Calculated properties

A B–Mn defect pair (B$_{Ga}$–Mn$_{Ga}$) in hexagonal gallium nitride (charge +2, spin 1, about Cs symmetry, nucleus: Mn with 4 N at 1.69 to 1.85 Å, part of the defect and with the most spin) was studied in PBEsol on HSE06 geometries (remark: not checked against measurements), where its C$_Q$(⁵⁵Mn) equals 16.9 MHz.